{"compound": "Si(110), with one H on each top Si atom", "system": "etch step (*Si)SiF3 + HF(g) → *SiH + SiF4(g) (HF breaking the last Si-Si back bond; once the site has reacted with 2 HF), 1.25 nm² cell", "method": "r²SCAN+rVV10", "remark": "this method missed its lab check on barriers; may include the relief of strain in an etched pit", "reverse barrier (from the adsorbed products) [eV]": 4.14}